We ran HSE06 on In4AlP2N3 in Imm2 (remark: doubtful: it includes the strain energy of another functional's geometry) and found that its energy of mixing from In4AlP5 and In4AlN5 in the Imm2 structure is 165.0 meV/atom.